DFT results

| Crystal | Symmetry | Case | experiment | Functional | Remark | Conduction-band effective mass [m₀] |
|---|---|---|---|---|---|---|
| Nb2Co2GaAs | I-42d, #122 | same cell size and shape as Nb2Co2GaSb | - | r2SCAN | doubtful | 1.46 |
| NiAs-type MgTe | P6_3/mmc, #194 | -1% [1-100] uniaxial strain | - | r2SCAN | - | 0.29 |
| CuNCO | Cm, #8 | +3.6% [010] uniaxial strain, lateral dimensions fixed | - | PBEsol | - | 1.38 |
| SO3 | P2_1/c, #14 | [001]–[010] shear strain: +6.75% | - | mBEEF | - | 0.83 |
| C6H12O6Re2S2 | P-1, #2 | at 8 GPa | - | TASK | - | 2.31 |
| YSeS | Cm, #8 | - | - | SCAN+rVV10 | - | 0.42 |
| Ruddlesden-Popper Ba2SnO4 | - | +1% [110] uniaxial strain | - | LDA | - | 0.38 |
| C10H6O6 | C2/c, #15 | at 3 GPa | - | rVV10 | - | 2.45 |
| LiScRhSb | F-43m | - | - | r2SCAN+SOC | - | 0.49 |
| Pb4CdSe2Te3 | R3m, #160 | - | - | PBEsol | - | 0.16 |
| In3Al3P4As2 | P3m1, #156 | +3% (0001) biaxial strain | - | PBEsol | - | 0.08 |
| In4Ga2Se5S | P3m1 | - | - | MS-B86bl | - | 0.15 |
| Ne | Im-3m, #229 | +2% (001) biaxial strain | unstrained Ne (solid, Fm-3m): electron mass = 0.5 m_e (from Wannier series of methyl iodide impurity, impurity absorption spectra) | rVV10 | - | 0.75 |
| BaHfSb2O8 | P-3m1, #164 | - | - | AM05 | - | 0.43 |
| CsGeSbBr6 | P312, #149 | - | - | PBEsol | - | 0.62 |
| BeHg3S4 | P-43m, #215 | +2.4% (001) biaxial strain | - | vdW-DF3-opt1 | doubtful: the gap is so narrow that the bands may be inverted | 0.06 |